| formula | space group | method | ΔEf [eV/atom] | observed |
|---|---|---|---|---|
| sodium niobate | Pna2₁ | r2SCAN | -2.74 | NaNbO3 (orthorhombic, Pbcm): formation enthalpy = -1287 kJ/mol (298 K) |